Computed values

PBE0 gives Bi2Ga4O9 in Pbam a C33 of 221 GPa, a C44 of 68.7 GPa and a C66 of 77.4 GPa.